Calculations on tetragonal FeNb$_{2}$PdSn$_{2}$ [#122] with r²SCAN yield a calculated band-gap energy of 0.66 eV.
Calculations on rhombohedral Br$_{6}$Cs$_{2}$ErLi [#166] with r2SCAN+rVV10 yield an effective hole mass parallel to the ab plane of 2.1 m₀ and a hole eff. mass (c direction) of 5.3 m₀.
With r²SCAN, we obtain for tetragonal CuHf$_{2}$Pd [#123] a shortest Hf–Cu bond length of 2.80 Å and a shortest Hf–Pd bond length of 2.85 Å.
Calculations on orthorhombic BCoMn [#69] with r²SCAN yield an electric field gradient V$_{zz}$ at Mn of 3.95 ×10²¹ V/m², an EFG asymmetry (Mn) of 0.40, a magnitude of the Mn quadrupole coupling constant of 31.6 MHz, a highest Mn NQR frequency of 9.19 MHz, an electric field gradient V$_{zz}$ at Co of 1.18 ×10²¹ V/m² and an EFG asymmetry (Co) of 0.62.
Calculations on ZnCoGe2O6 [P-1] with r2SCAN+U yield a mean Bader effective charge Q$_{B}$ of Zn of 1.41 e, a mean Bader effective charge Q$_{B}$ of Co of 1.45 e, a mean Bader effective charge Q$_{B}$ of Ge of 2.45 e and a mean Bader effective charge Q$_{B}$ of O of -1.29 e.
With r²SCAN, we obtain for monoclinic Br$_{2}$C$_{4}$K$_{2}$N$_{4}$Pt [#14] a band gap pressure coefficient of -67.2 meV/GPa, a calculated band-gap deformation potential dE_g/d ln V of 0.91 eV, a calculated a$_{V}$ (lowest direct gap) of 0.90 eV and a bulk modulus of elasticity of 13.5 GPa.
Calculations on orthorhombic Bi$_{3}$GdO$_{16}$V$_{4}$ [#21] with r²SCAN yield a conduction-band effective mass of 2.20 m₀.
Calculations on trigonal Al$_{8}$BaCa$_{3}$ [#156] with r²SCAN yield a position of the reflectivity dip of 560 nm and a dip reflectance of 57 %.
Calculations on tetragonal BiTe$_{4}$Y$_{5}$ [#139] with r2SCAN+rVV10 yield a real dielectric function ε$_{1}$(633 nm) of 1.0 and an optical dielectric constant (imaginary part, 633 nm) of 4.0.
Calculations on Ba3LaNb3O12 [R3m] with r2SCAN shifted to the HSE06 gap yield a direct absorption edge (α = 1 μm⁻¹) of 4.53 eV, a calculated energy difference ΔE (absorption onset minus band gap) of 0.29 eV, a direct absorption edge (α = 10 μm⁻¹) of 4.67 eV, an absorption coefficient at 589 nm from direct transitions of 0.00 per μm and a photovoltaic efficiency limit of a 0.5 μm film from direct optical transitions of 0.0 %.
Calculations on tetragonal Cu$_{3}$Ga$_{4}$La$_{2}$Ru [#115] with r²SCAN yield a spectral extent of optical hyperbolicity of 0.00 eV and a mean interband ε″ (800–2500 nm) of 45.
With r2SCAN+rVV10 shifted to the HSE06 gap, we obtain for trigonal Br$_{9}$Ca$_{2}$PbRb$_{3}$ [#164] a direct absorption edge (α = 1 μm⁻¹) of 5.06 eV, a calculated energy difference ΔE (absorption onset minus band gap) of 0.23 eV, a direct absorption edge (α = 10 μm⁻¹) of 5.14 eV, an absorption coefficient at 589 nm from direct transitions of 0.00 per μm and a photovoltaic efficiency limit of a 0.5 μm film from direct optical transitions of 0.0 %.